## manganese vanadium sulfide MnV$_4$S$_8$ in P6$_3$/mmc
r²SCAN results
band gap pressure coefficient: -37.6 meV/GPa
calculated slope of E$_g$ versus the natural logarithm of volume: 2.04 eV
calculated direct-gap volume deformation potential a$_V$: 2.00 eV
slope of ln(magnetic moment) vs. ln(volume): 1.36
bulk modulus −V(∂P/∂V): 54.2 GPa